First-principles data

Calculations on PrY (space group R-3m) with r2SCAN (remark: not the ground state; doubtful: it includes the strain energy of another functional's geometry) yield an energy of formation of 0.02 eV per atom.